First-principles data

Q: What does RPBE give for an ordered alloy formed by replacing 1 out of every 8 P atoms with Bi in InP in F$\bar{4}$3m (cell formula In$_{8}$P$_{7}$Bi, SG F$\bar{4}$3m, charge 0, shear plane (111), shear direction [11$\bar{2}$], other σ$_{ij}$ = 0)?
A: The shear component of the Cauchy stress at an imposed shear strain of 21% is 2.99 GPa, the shear component of the Cauchy stress at an imposed shear strain of 24.5% is 3.16 GPa, the shear component of the Cauchy stress at an imposed shear strain of 26.2% is 3.19 GPa, the shear component of the Cauchy stress at an imposed shear strain of 28% is 3.19 GPa, the shear component of the Cauchy stress at an imposed shear strain of 31.5% is 3.12 GPa and the shear component of the Cauchy stress at an imposed shear strain of 35% is 3.06 GPa.

Task: estimate the DFT-r2SCAN result for TiO$_{2}$ in P4$_{2}$/mnm (rutile-type, (001)[010] shear, all other stress components relaxed) (remark: past the first instability in r2SCAN).
Answer: shear component of the Cauchy stress at an imposed shear strain of 24.5% 29.3 GPa, shear component of the Cauchy stress at an imposed shear strain of 28% 32.7 GPa, shear component of the Cauchy stress at an imposed shear strain of 31.5% 34.9 GPa and shear component of the Cauchy stress at an imposed shear strain of 33.2% 34.4 GPa

Task: estimate the RPBE result for BaTiO$_{3}$ in P4mm (tetragonal perovskite, shear loading on (010) toward [101] with all other stresses fully relaxed) (remark: in r2SCAN the structure is unstable, or nearly so, even before it's strained; the structure may change to another form before the highest stress).
Answer: shear component of the Cauchy stress at an imposed shear strain of 38.5% 7.61 GPa

Task: estimate the DFT-r2SCAN result for HfB$_{2}$ in P6/mmm (AlB$_{2}$-type, (10$\bar{1}$0)[$\bar{1}$2$\bar{1}$0] shear, other stress components relaxed).
Answer: shear component of the Cauchy stress at an imposed shear strain of 19.9% 41.6 GPa, shear component of the Cauchy stress at an imposed shear strain of 21% 41.6 GPa, shear component of the Cauchy stress at an imposed shear strain of 21.9% 41.1 GPa, shear component of the Cauchy stress at an imposed shear strain of 22.8% 39.8 GPa and shear component of the Cauchy stress at an imposed shear strain of 24.5% 35.7 GPa

Task: estimate the RPBE result for MgF$_{2}$ in P4$_{2}$/mnm (rutile-type, (110)[001] shear, all other stress components relaxed).
Answer: shear component of the Cauchy stress at an imposed shear strain of 21% 8.44 GPa, shear component of the Cauchy stress at an imposed shear strain of 23.4% 8.68 GPa, shear component of the Cauchy stress at an imposed shear strain of 24.5% 8.66 GPa, shear component of the Cauchy stress at an imposed shear strain of 25.4% 8.57 GPa, shear component of the Cauchy stress at an imposed shear strain of 26.2% 8.36 GPa and shear component of the Cauchy stress at an imposed shear strain of 28% 7.74 GPa

Task: estimate the RPBE result for Mo3Al in Pm-3n (Cr3Si-type structure, in shear on (001) along [110], other stresses relaxed).
Answer: shear component of the Cauchy stress at an imposed shear strain of 1.4% 1.42 GPa, shear component of the Cauchy stress at an imposed shear strain of 3.5% 3.53 GPa, shear component of the Cauchy stress at an imposed shear strain of 7% 6.94 GPa, shear component of the Cauchy stress at an imposed shear strain of 10.5% 10.2 GPa, shear component of the Cauchy stress at an imposed shear strain of 14% 13.1 GPa and shear component of the Cauchy stress at an imposed shear strain of 17.5% 15.6 GPa

Task: estimate the DFT-PBEsol result for Ru in Fm$\bar{3}$m (pure shear stress on the (001) plane in the [100] direction) (remark: past the first instability in r2SCAN).
Answer: shear component of the Cauchy stress at an imposed shear strain of 22.8% 39.3 GPa, shear component of the Cauchy stress at an imposed shear strain of 23.6% 38.5 GPa and shear component of the Cauchy stress at an imposed shear strain of 24.5% 37.2 GPa

Task: estimate the DFT-PBEsol result for NbSi$_{2}$ in P6$_{2}$22 (C40-type, sheared along [01$\bar{1}$0] on the (0001) plane, remaining stresses relaxed to zero).
Answer: shear component of the Cauchy stress at an imposed shear strain of 19.9% 21.9 GPa, shear component of the Cauchy stress at an imposed shear strain of 20.5% 21.9 GPa, shear component of the Cauchy stress at an imposed shear strain of 21% 21.9 GPa, shear component of the Cauchy stress at an imposed shear strain of 21.9% 21.3 GPa, shear component of the Cauchy stress at an imposed shear strain of 22.8% 20.1 GPa and shear component of the Cauchy stress at an imposed shear strain of 24.5% 18.5 GPa

Task: estimate the RPBE result for ZrAl3 in I4/mmm (D023 structure, in shear on (001) along [010], other stresses relaxed).
Answer: shear component of the Cauchy stress at an imposed shear strain of 28% 4.34 GPa

Task: estimate the RPBE result for Co in P6$_{3}$/mmc (pure shear stress on the (0001) plane in the [1$\bar{1}$00] direction).
Answer: shear component of the Cauchy stress at an imposed shear strain of 9.6% 5.34 GPa and shear component of the Cauchy stress at an imposed shear strain of 10.5% 4.97 GPa

Q: What does DFT-PBEsol give for SrF$_{2}$ in Fm$\bar{3}$m (fluorite structure, (111)[11$\bar{2}$] shear, other stress components relaxed)?
A: The shear component of the Cauchy stress at an imposed shear strain of 21% is 7.58 GPa.

Q: What does DFT-PBEsol give for Ti$_{2}$AlN in P6$_{3}$/mmc (MAX phase, shear on the (0001) plane in the [1$\bar{1}$00] direction, all other stress components relaxed)?
A: The shear component of the Cauchy stress at an imposed shear strain of 1.4% is 1.89 GPa, the shear component of the Cauchy stress at an imposed shear strain of 3.5% is 4.63 GPa, the shear component of the Cauchy stress at an imposed shear strain of 7% is 8.78 GPa, the shear component of the Cauchy stress at an imposed shear strain of 8.8% is 10.3 GPa, the shear component of the Cauchy stress at an imposed shear strain of 10.5% is 11.5 GPa and the shear component of the Cauchy stress at an imposed shear strain of 12.2% is 12.0 GPa.

Task: estimate the RPBE result for Hf in P6$_{3}$/mmc (pure shear stress on the (0001) plane in the [1$\bar{1}$00] direction).
Answer: shear component of the Cauchy stress at an imposed shear strain of 14.8% 5.55 GPa, shear component of the Cauchy stress at an imposed shear strain of 15.8% 5.52 GPa and shear component of the Cauchy stress at an imposed shear strain of 17.5% 5.02 GPa

Q: What does RPBE give for MoSi$_{2}$ in P6$_{2}$22 (C40-type, sheared along [01$\bar{1}$0] on the (0001) plane, remaining stresses relaxed to zero) (remark: treated as a metal, though r2SCAN gives it a small gap)?
A: The shear component of the Cauchy stress at an imposed shear strain of 1.4% is 1.94 GPa, the shear component of the Cauchy stress at an imposed shear strain of 3.5% is 4.84 GPa, the shear component of the Cauchy stress at an imposed shear strain of 7% is 9.58 GPa, the shear component of the Cauchy stress at an imposed shear strain of 10.5% is 14.1 GPa, the shear component of the Cauchy stress at an imposed shear strain of 14% is 18.1 GPa and the shear component of the Cauchy stress at an imposed shear strain of 17.5% is 21.5 GPa.

Task: estimate the RPBE result for Nb in Im$\bar{3}$m (pure shear stress on the (112) plane in the [11$\bar{1}$] direction).
Answer: shear component of the Cauchy stress at an imposed shear strain of 1.4% 0.47 GPa, shear component of the Cauchy stress at an imposed shear strain of 3.5% 1.22 GPa, shear component of the Cauchy stress at an imposed shear strain of 7% 2.03 GPa, shear component of the Cauchy stress at an imposed shear strain of 10.5% 3.38 GPa, shear component of the Cauchy stress at an imposed shear strain of 14% 5.03 GPa and shear component of the Cauchy stress at an imposed shear strain of 17.5% 6.65 GPa

Task: estimate the DFT-PBEsol result for InAs in F$\bar{4}$3m (sheared along [11$\bar{2}$] on the (111) plane with hydrostatic pressure held at 4 GPa, remaining stresses relaxed, stress and strain referenced to the hydrostatically compressed crystal).
Answer: shear component of the Cauchy stress at an imposed shear strain of 1.4% 0.27 GPa, shear component of the Cauchy stress at an imposed shear strain of 3.5% 0.64 GPa, shear component of the Cauchy stress at an imposed shear strain of 7% 1.21 GPa, shear component of the Cauchy stress at an imposed shear strain of 10.5% 1.64 GPa, shear component of the Cauchy stress at an imposed shear strain of 14% 1.98 GPa and shear component of the Cauchy stress at an imposed shear strain of 17.5% 2.24 GPa

Q: What does DFT-r2SCAN give for an ordered alloy formed by replacing 1 out of every 8 As atoms with Si in GaAs in F$\bar{4}$3m (cell formula Ga$_{8}$As$_{7}$Si, SG F$\bar{4}$3m, charge 0, shear plane (111), shear direction [11$\bar{2}$], other σ$_{ij}$ = 0)?
A: The shear component of the Cauchy stress at an imposed shear strain of 1.4% is 0.39 GPa, the shear component of the Cauchy stress at an imposed shear strain of 3.5% is 1.01 GPa, the shear component of the Cauchy stress at an imposed shear strain of 7% is 1.97 GPa, the shear component of the Cauchy stress at an imposed shear strain of 10.5% is 2.90 GPa, the shear component of the Cauchy stress at an imposed shear strain of 14% is 3.73 GPa and the shear component of the Cauchy stress at an imposed shear strain of 17.5% is 4.44 GPa.

Q: What does RPBE give for an ordered alloy formed by replacing 1 out of every 4 Al atoms with Y in AlN in P6$_{3}$mc (WZ, Al$_{3}$YN$_{4}$ cell, P3m1, net charge 0, full Y (0001) planes, pure shear on the (10$\bar{1}$0)[$\bar{1}$2$\bar{1}$0] slip system, other σ$_{ij}$ relaxed) (remark: the cell distorts with no load, and only one orientation of that was followed; a plane has slipped, so the cell is no longer wurtzite)?
A: The shear component of the Cauchy stress at an imposed shear strain of 1.4% is 1.39 GPa, the shear component of the Cauchy stress at an imposed shear strain of 3.5% is 3.44 GPa, the shear component of the Cauchy stress at an imposed shear strain of 7% is 6.62 GPa, the shear component of the Cauchy stress at an imposed shear strain of 10.5% is 9.32 GPa, the shear component of the Cauchy stress at an imposed shear strain of 14% is 11.4 GPa and the shear component of the Cauchy stress at an imposed shear strain of 17.5% is 12.7 GPa.

Q: What does RPBE give for AlAs in F$\bar{4}$3m (pure shear stress on the (001) plane in the [100] direction)?
A: The shear component of the Cauchy stress at an imposed shear strain of 1.4% is 0.71 GPa, the shear component of the Cauchy stress at an imposed shear strain of 3.5% is 1.77 GPa, the shear component of the Cauchy stress at an imposed shear strain of 7% is 3.53 GPa, the shear component of the Cauchy stress at an imposed shear strain of 10.5% is 5.25 GPa, the shear component of the Cauchy stress at an imposed shear strain of 14% is 6.93 GPa and the shear component of the Cauchy stress at an imposed shear strain of 17.5% is 8.53 GPa.

Q: What does RPBE give for Mo2C in Pbcn (ζ-Fe2N-type structure, axes a < c < b, in shear on (100) along [001], other stresses relaxed)?
A: The shear component of the Cauchy stress at an imposed shear strain of 17.5% is 20.2 GPa and the shear component of the Cauchy stress at an imposed shear strain of 21% is 19.6 GPa.

Task: estimate the RPBE result for Cu in Fm-3m (in shear on (111) along [1-10], other stresses relaxed).
Answer: shear component of the Cauchy stress at an imposed shear strain of 1.4% 0.43 GPa, shear component of the Cauchy stress at an imposed shear strain of 3.5% 1.04 GPa, shear component of the Cauchy stress at an imposed shear strain of 7% 1.86 GPa, shear component of the Cauchy stress at an imposed shear strain of 10.5% 2.30 GPa, shear component of the Cauchy stress at an imposed shear strain of 12.2% 2.37 GPa and shear component of the Cauchy stress at an imposed shear strain of 14% 2.34 GPa

Task: estimate the DFT-r2SCAN result for BAs in F$\bar{4}$3m (pure shear stress on the (001) plane in the [110] direction).
Answer: shear component of the Cauchy stress at an imposed shear strain of 28% 28.1 GPa